| Compound | Case | Functional | Remark | ¹⁷O isotropic hyperfine coupling constant [MHz] | ¹⁷O hyperfine principal value (smallest in magnitude) [MHz] | Intermediate-magnitude principal value of the ¹⁷O hyperfine tensor [MHz] | Largest-magnitude principal component of the oxygen-17 hyperfine interaction [MHz] |
|---|---|---|---|---|---|---|---|
| InGaZnO4 in the amorphous phase | O atom (neighbours Ga at 1.85 Å (which has 3 O), Zn at 1.91 Å (3 O), Zn at 1.98 Å (4 O); 2.87 Å from the defect) at an O vacancy holding one H (charge 0; as H on metal; the missing O was bonded to 2 Ga and 2 Zn; nearest metals Zn at 1.7 Å, Zn at 2.0 Å, Ga at 2.2 Å, Ga at 2.4 Å and Zn at 3.4 Å) | HSE06 on r2SCAN geometries | not checked against measurements; a learned potential made the glass; this form is never the stable one in HSE06 | -49.0 | -37.8 | -37.8 | -71.4 |